monoclinic zirconium(IV) oxide (P2$_1$/c), interstitial C atom ($\mathrm{C_{i}}$), net magnetization 1 μB (q = -1), 0 μB (q = -2), metastable geometry for q = -2 / r2SCAN meta-GGA (remark: one charge is never the lowest (negative U); such values missed their lab check) / E$_{rel}$ (q = -1, from the q = -2 geometry): 1.11 eV / Huang–Rhys factor in charge state -1, starting from the geometry of charge state -2: 25 / effective phonon energy at charge -1, -1/-2 configuration coordinate: 38 meV / E$_{rel}$ (q = -2, from the q = -1 geometry): 1.09 eV / Huang–Rhys factor in charge state -2, starting from the geometry of charge state -1: 23 / effective phonon energy at charge -2, -1/-2 configuration coordinate: 41 meV
hexagonal gallium mononitride, vacancy–Al defect pair ($\mathrm{V_{Ga}}$–$\mathrm{Al_{Ga}}$), total spin moment of 3 μB in the 0 charge state and 2 μB in the -1 charge state / HSE06 hybrid DFT (remark: the spin is unsure; such values missed their lab check) / E$_{rel}$ (q = 0, from the q = -1 geometry): 0.49 eV / Huang–Rhys factor in charge state 0, starting from the geometry of charge state -1: 12 / effective phonon energy at charge 0, 0/-1 configuration coordinate: 34 meV / E$_{rel}$ (q = -1, from the q = 0 geometry): 0.46 eV / Huang–Rhys factor in charge state -1, starting from the geometry of charge state 0: 10 / effective phonon energy at charge -1, 0/-1 configuration coordinate: 37 meV
diamond cubic elemental silicon, substitutional Ca ($\mathrm{Ca_{Si}}$) / r²SCAN with HSE06 band edges (remark: a charge may not be stable; not converged with the cell's size; unreliable, as a larger cell changes the relaxation energy greatly) / E$_{rel}$ (e⁻ capture at q = +1): 0.14 eV / mean phonon energy ħω for electron capture at q = +1: 36 meV
β-trisilicon tetranitride, Si–Mg defect pair ($\mathrm{Si_{N}}$–$\mathrm{Mg_{Si}}$), N site type: 3 × Si at mean 1.74 Å, spin polarization 0 μB at q = +3 and 1 μB at q = +2 / HISS (remark: it has rearranged away from the named sites; such values missed their lab check) / E$_{rel}$ (q = +3, from the q = +2 geometry): 1.10 eV / E$_{rel}$ (q = +2, from the q = +3 geometry): 1.21 eV
rutile germanium(IV) oxide, Y dopant on a Ge site ($\mathrm{Y_{Ge}}$), total spin moment of 2 μB in the +1 charge state and 1 μB in the 0 charge state / HISS (remark: from an extrapolated curve; such values missed their lab check) / E$_{rel}$ (q = +1, from the q = 0 geometry): 1.46 eV / Huang–Rhys factor in charge state +1, starting from the geometry of charge state 0: 36
beta-gallium sesquioxide, Re dopant on a Ga site ($\mathrm{Re_{Ga}}$), Ga site type: 6 × O at mean 2.00 Å, spin polarization 2 μB at q = +2 and 3 μB at q = +1 / r2SCAN meta-GGA (remark: such values missed their lab check) / E$_{rel}$ (q = +2, from the q = +1 geometry): 0.87 eV / Huang–Rhys factor in charge state +2, starting from the geometry of charge state +1: 16 / effective phonon energy at charge +2, +2/+1 configuration coordinate: 46 meV / E$_{rel}$ (q = +1, from the q = +2 geometry): 0.93 eV / Huang–Rhys factor in charge state +1, starting from the geometry of charge state +2: 17 / effective phonon energy at charge +1, +2/+1 configuration coordinate: 47 meV
InGaZnO4 (P2/m), N on O's site next to interstitial H, with its cations ordered, on the O site with 2 Ga + 2 Zn neighbours at a mean 2.03 Å, net spin 1 μB at charge +1 and 0 μB at charge 0, in a metastable form at charge 0 / r2SCAN meta-GGA (remark: one charge is never the lowest (negative U); the pair isn't bound at some charges; from an extrapolated curve; such values missed their lab check) / E$_{rel}$ (q = +1, from the q = 0 geometry): 0.79 eV / Huang–Rhys factor in charge state +1, starting from the geometry of charge state 0: 30
zinc-blende ZnS (F-43m), Sc dopant on a Zn site ($\mathrm{Sc_{Zn}}$), total spin moment of 0 μB in the +1 charge state and 1 μB in the 0 charge state / DD-r²SCAN (remark: such values missed their lab check) / E$_{rel}$ (q = +1, from the q = 0 geometry): 0.37 eV / Huang–Rhys factor in charge state +1, starting from the geometry of charge state 0: 12 / effective phonon energy at charge +1, +1/0 configuration coordinate: 30 meV / E$_{rel}$ (q = 0, from the q = +1 geometry): 0.36 eV / Huang–Rhys factor in charge state 0, starting from the geometry of charge state +1: 11 / effective phonon energy at charge 0, +1/0 configuration coordinate: 29 meV
HfZrO$_4$ (hafnium zirconate) (Pc), Ag dopant on a Hf site ($\mathrm{Ag_{Hf}}$), total spin moment of 1 μB in the -2 charge state and 0 μB in the -3 charge state / DD-r²SCAN (remark: such values missed their lab check) / E$_{rel}$ (q = -2, from the q = -3 geometry): 1.07 eV / Huang–Rhys factor in charge state -2, starting from the geometry of charge state -3: 22 / effective phonon energy at charge -2, -2/-3 configuration coordinate: 42 meV / E$_{rel}$ (q = -3, from the q = -2 geometry): 1.13 eV / Huang–Rhys factor in charge state -3, starting from the geometry of charge state -2: 25 / effective phonon energy at charge -3, -2/-3 configuration coordinate: 40 meV
monoclinic hafnium(IV) oxide, Lu–F defect pair ($\mathrm{Lu_{Hf}}$–$\mathrm{F_{O}}$), O site type: 3 × Hf at mean 2.08 Å, spin polarization 0 μB at q = 0 and 1 μB at q = -1 / DD-r²SCAN (remark: depends on the cell's size; such values missed their lab check) / E$_{rel}$ (q = 0, from the q = -1 geometry): 1.14 eV / Huang–Rhys factor in charge state 0, starting from the geometry of charge state -1: 29 / effective phonon energy at charge 0, 0/-1 configuration coordinate: 34 meV / effective phonon energy at charge -1, 0/-1 configuration coordinate: 31 meV
C (carbon) (Fd-3m), Mg-vacancy complex ($\mathrm{V_{C}}$–$\mathrm{Mg_{C}}$), total spin moment of 3 μB in the -1 charge state and 2 μB in the -2 charge state / HSE06 hybrid DFT (remark: the spin is unsure; such values missed their lab check) / E$_{rel}$ (q = -1, from the q = -2 geometry): 0.11 eV / Huang–Rhys factor in charge state -1, starting from the geometry of charge state -2: 1.5 / effective phonon energy at charge -1, -1/-2 configuration coordinate: 75 meV / E$_{rel}$ (q = -2, from the q = -1 geometry): 0.11 eV / Huang–Rhys factor in charge state -2, starting from the geometry of charge state -1: 1.4 / effective phonon energy at charge -2, -1/-2 configuration coordinate: 74 meV
3C-carborundum (F-43m), W dopant on a Si site ($\mathrm{W_{Si}}$), total spin moment of 1 μB in the +1 charge state and 2 μB in the 0 charge state / r2SCAN meta-GGA (remark: such values missed their lab check) / E$_{rel}$ (q = +1, from the q = 0 geometry): 0.29 eV / Huang–Rhys factor in charge state +1, starting from the geometry of charge state 0: 3.4 / effective phonon energy at charge +1, +1/0 configuration coordinate: 76 meV / E$_{rel}$ (q = 0, from the q = +1 geometry): 0.27 eV / Huang–Rhys factor in charge state 0, starting from the geometry of charge state +1: 3.3 / effective phonon energy at charge 0, +1/0 configuration coordinate: 74 meV
sapphire (aluminum(III) oxide), Te dopant on an O site ($\mathrm{Te_{O}}$), net magnetization 1 μB (q = +5), 0 μB (q = +4), metastable geometry for q = +4 / r2SCAN meta-GGA (remark: it has rearranged away from the named sites; an unsure charge correction; such values missed their lab check) / E$_{rel}$ (q = +5, from the q = +4 geometry): 1.25 eV / Huang–Rhys factor in charge state +5, starting from the geometry of charge state +4: 29 / effective phonon energy at charge +5, +5/+4 configuration coordinate: 34 meV / E$_{rel}$ (q = +4, from the q = +5 geometry): 1.26 eV / Huang–Rhys factor in charge state +4, starting from the geometry of charge state +5: 25 / effective phonon energy at charge +4, +5/+4 configuration coordinate: 40 meV
rutile TiO2 (P42/mnm), Re on Ti's site, net spin 3 μB at charge 0 and 4 μB at charge -1 / HSE06 hybrid DFT (remark: the spin is unsure; depends on the cell's size; from an extrapolated curve; such values missed their lab check) / E$_{rel}$ (q = -1, from the q = 0 geometry): 0.76 eV / Huang–Rhys factor in charge state -1, starting from the geometry of charge state 0: 16
2H-aluminium nitride, W dopant on an Al site ($\mathrm{W_{Al}}$), total spin moment of 3 μB in the 0 charge state and 4 μB in the -1 charge state / HSE06 hybrid DFT (remark: the spin is unsure; such values missed their lab check) / E$_{rel}$ (q = 0, from the q = -1 geometry): 0.88 eV / Huang–Rhys factor in charge state 0, starting from the geometry of charge state -1: 25 / effective phonon energy at charge 0, 0/-1 configuration coordinate: 29 meV / E$_{rel}$ (q = -1, from the q = 0 geometry): 0.68 eV / Huang–Rhys factor in charge state -1, starting from the geometry of charge state 0: 21 / effective phonon energy at charge -1, 0/-1 configuration coordinate: 25 meV